Crystal, Symmetry, Theory, Result
TlScAlF₇, P2₁, r²SCAN+rVV10, atomic volume 13.7 Å³/atom
LiLa₃Mn₂O₉, P3̄c1, r²SCAN+U, computed smallest valence-to-conduction band separation at the same k-point 2.94 eV